{"compound": "isolated slab with 6 metal-atom layers built from bulk ferroelectric Pca21 ZrO2 in the (011) orientation", "system": "polar axis c, with 1 × (OH⁻ added on the positive face and H⁺ added on the negative face) per 38 Å² cell", "method": "one-shot HSE06 on r2SCAN+rVV10 orbitals and geometries", "remark": "not checked against measurements; rough, as the bare film leaves this phase", "H2O adsorption energy per pair of charges placed on the faces, relative to the clean slab (negative if exothermic) [eV]": -0.372}
{"compound": "unsupported 8-cation-layer HfO2 (100) slab cleaved from the tetragonal P42/nmc phase", "system": "indexed on a 3.6 × 3.6 × 5.2 Å cell, with 4 H2O taken up on each face per 37 Å² cell", "method": "one-shot HSE06 on r2SCAN+rVV10 orbitals and geometries", "remark": "the same calculation in r2SCAN+rVV10 missed its lab check; it may have no barrier to the lower form; rough, as the bare film leaves this phase; only metastable", "energy of adsorption on the initially bare film, per H2O (negative when energetically favoured) [eV]": -0.902}
{"compound": "a free-standing (0001) film of 4 cation layers cut from hexagonal (P-3m1) La2O3", "system": "indexed on a 3.9 × 3.9 × 6.1 Å cell, 2×2 cell, with 7 H2O taken up on each face per 53 Å² cell", "method": "PBEsol on r2SCAN+rVV10 geometries", "remark": "the same calculation in r2SCAN+rVV10 missed its lab check; the film left that phase as it relaxed, and what it became depends on the search; the phase may yet survive in DFT", "energy of adsorption on the initially bare film, per H2O (negative when energetically favoured) [eV]": -1.061}
{"compound": "unsupported 8-cation-layer Hf0.5Zr0.5O2 (112) slab cleaved from the tetragonal P42/nmc phase", "system": "indexed on a 3.6 × 3.6 × 5.2 Å cell, Hf and Zr in alternate planes, with 1 × (O added as a peroxide) on each face per 37 Å² cell", "method": "one-shot HSE06 on r2SCAN+rVV10 orbitals and geometries", "remark": "not checked against measurements; rough, as the bare film leaves this phase", "energy of the peroxide-bearing film minus that of the bare film and the O2 consumed, per added O [eV]": 0.090}
{"compound": "isolated slab of 6 cation layers cleaved from bulk rutile TiO2 (P42/mnm) along the (101) plane", "system": "2×1 cell, with 2 NH3 taken up on each face per 50 Å² cell", "method": "r2SCAN+rVV10", "energy of adsorption on the initially bare film, per NH3 (negative when energetically favoured) [eV]": -1.447}
{"compound": "a free-standing (0001) film of 4 cation layers cut from wurtzite (P63mc) GaN", "system": "2×2 cell, with 1 × (N³⁻ added on the positive face and N³⁻ taken off on the negative face) per 35 Å² cell", "method": "LDA on r2SCAN+rVV10 geometries", "remark": "not checked against measurements; unsure, as the film's gap is nearly or fully closed in r2SCAN+rVV10; rough, as the bare film leaves this phase", "energy change ΔE on adding charges to the faces of the bare film, per pair (negative if exothermic) [eV]": 2.022}